Calculated properties

With HSE06, we obtain for a pair made of zirconium substituting for lanthanum and hafnium substituting for lanthanum in A-type La$_2$O$_3$ (charge +1, spin 1/2, about Cs symmetry, nucleus: Hf with 6 O at 2.12 to 2.14 Å, part of the defect, 4.0 Å from the atom with the most spin) (remark: this charge is never the stable one) a net spin on the atom (in its Voronoi cell) of 0.005 electrons and a net d spin on the atom (in its PAW sphere) of 0.004 electrons.
Calculations on a pair made of an oxygen monovacancy and lanthanum substituting for hafnium in HfO$_4$Si (#141) (charge -2, spin 1/2, about Cs symmetry, nucleus: Hf with 7 O at 2.10 to 2.28 Å, with the most spin) with HSE06 yield a net spin on the atom (in its Voronoi cell) of 0.399 electrons, a net s spin on the atom (in its PAW sphere) of 0.007 electrons, a net p spin on the atom (in its PAW sphere) of 0.008 electrons and a net d spin on the atom (in its PAW sphere) of 0.301 electrons.
With PBEsol on HSE06 geometries, we obtain for a pair made of nitrogen substituting for oxygen and germanium substituting for yttrium in cubic O$_3$Y$_2$ (#206) (charge +3, spin 1/2, on the Y site with 6 O at a mean 2.28 Å, about C1 symmetry, nucleus: Y with 6 O at 2.20 to 2.42 Å, 3.27 Å from the atom with the most spin) a net spin on the atom (in its Voronoi cell) of 0.007 electrons.
With DD-PBE0 on HSE06 geometries, we obtain for Si on Hf's site next to Sn on Hf's site in monoclinic HfO2 (P21/c) (charge +1, spin 1/2, about C1 symmetry, nucleus: Hf with 7 O at 2.04 to 2.21 Å, 2.18 Å from the atom with the most spin) a net spin on the atom (in its Voronoi cell) of -0.011 electrons.
Calculations on Co on Si's site in Si2N2O (Cmc21) (charge +1, spin 3, about C1 symmetry, nucleus: Co with 1 O at 1.74 Å and 3 N at 1.80 to 1.91 Å, part of the defect and with the most spin) with DD-PBE0 on HSE06 geometries yield a net spin on the atom (in its Voronoi cell) of 3.124 electrons.
With r²SCAN on HSE06 geometries, we obtain for nickel substituting for silicon in zinc-blende Si$_{0.5}$Ge$_{0.5}$ (an ordered alloy, charge +1, spin 1/2, about C3v symmetry, nucleus: Ni with 4 Ge at 2.31 to 2.35 Å, part of the defect and with the most spin) (remark: sensitive to the k-mesh) a net spin on the atom (in its Voronoi cell) of 0.466 electrons.
With r²SCAN on HSE06 geometries, we obtain for Be on Si's site in 4H-SiC (P63mc) (4H polytype, charge 0, spin 1, on the hexagonal site of Si, about Cs symmetry, nucleus: C with 1 Be at 1.85 Å and 3 Si at 1.86 to 1.88 Å, 3.14 Å from the atom with the most spin) a net spin on the atom (in its Voronoi cell) of 0.192 electrons.
With r²SCAN on HSE06 geometries, we obtain for a pair made of a substitutional tellurium dopant and a substitutional bismuth dopant in diamond cubic Si (#227) (charge 0, spin 1/2, about C3v symmetry, nucleus: Te with 3 Si at 2.57 to 2.58 Å and 1 Bi at 3.21 Å, part of the defect, 2.57 Å from the atom with the most spin) (remark: probably depends on the cell's size) a net spin on the atom (in its Voronoi cell) of 0.025 electrons.
With r²SCAN on HSE06 geometries, we obtain for an indium antisite on the phosphorus site in cubic InP (#216) (charge 0, spin 1, about C3v symmetry, nucleus: P with 4 In at 2.55 to 2.56 Å, 8.37 Å from the atom with the most spin, mean of 6 alike) a net spin on the atom (in its Voronoi cell) of 0.019 electrons.
Calculations on rhenium substituting for silicon in α-quartz O$_2$Si (charge +2, spin 1/2, about C2 symmetry, nucleus: Si with 4 O at 1.58 to 1.72 Å, 3.27 Å from the atom with the most spin, mean of 2 alike) with PBEsol on HSE06 geometries yield a net spin on the atom (in its Voronoi cell) of 0.005 electrons.
With DD-PBE0 on HSE06 geometries, we obtain for a pair made of an arsenic monovacancy and silicon substituting for arsenic in zinc-blende AsGa (#216) (charge +1, spin 1/2, about Cs symmetry, nucleus: Ga with 4 As at 2.45 to 2.48 Å, 4.03 Å from the atom with the most spin) (remark: this charge is never the stable one) a net spin on the atom (in its Voronoi cell) of 0.016 electrons.
With PBEsol on HSE06 geometries, we obtain for a pair made of fluorine substituting for oxygen and chlorine substituting for oxygen in α-Al$_2$O$_3$ (charge -1, spin 1/2, about C1 symmetry, nucleus: F with 3 Al at 1.80 to 2.03 Å and 1 O at 2.06 Å, part of the defect, 1.8 Å from the atom with the most spin) (remark: this charge is never the stable one) a net spin on the atom (in its Voronoi cell) of 0.049 electrons.